Computed values

At the GGA-PBEsol level, CuAlSO (P2/m) shows a formation energy of -1.20 eV per atom.
In experiments on V3Sn (Pm-3n), the formation enthalpy is -66.9 kJ/mol (cubic, 298 K). According to r2SCAN meta-GGA, A15 V3Sn (Pm-3n) has a formation energy of -0.11 eV per atom.
At the HSE06 hybrid DFT level, Mg5ZnTe6 (P-31m) (+1% uniaxial strain along [0001]) shows a calculated Eg (direct) of 0.585 eV, a strain energy of 0.690 meV per atom and a uniaxial stress (+ tensile, − compressive) of 0.860 GPa.
At the PET-OMAD-S+D3(BJ) (machine-learned potential) level, HfSe5 (Cmcm) shows a bulk elastic modulus of 38 GPa.